First-principles data

1. tetragonal Sc₂GaAl (space group #123): DFT (r2SCAN) Sc–Ga nearest-neighbor distance 2.89 Å, Sc–Al nearest-neighbor distance 2.93 Å
2. CaGa4Al2 (space group Cmcm): DFT (r2SCAN) nearest-neighbour spacing d(Ga–Ga) 2.45 Å, Ga–Al nearest-neighbor distance 2.48 Å, Ca–Ga nearest-neighbor distance 3.19 Å